We ran r²SCAN on Hf2ZrTaGaSi [C2, monoclinic] and found that its elastic shear modulus is 104 GPa and its E is 254 GPa.

When Ca3YAlTi3O12 [Pc] is calculated with B3LYP, the theoretical band gap E_g is 4.69 eV.